r2SCAN run on Fe4Pt2CuGa [I4/mmm], (101) surface finished: surface energy = 1.76 J/m2